compound & system & method & remark & Hirshfeld charge on Rh in the product [e] \\
\hline
gas-phase oxidative addition Rh(EtCp)(CO) + SiH2Cl2 → RhH(SiHCl2)(EtCp)(CO) & - & ωB97X-D3(BJ) & - & 0.24 \\
gas-phase oxidative addition Rh(C2H4)(acac) + PH3 -> RhH(C2H4)(acac)(PH2) (acac = acetylacetonate) & acac: acetylacetonate & ωB97X-D3(BJ) & the bond is only partly broken in the product & 0.29 \\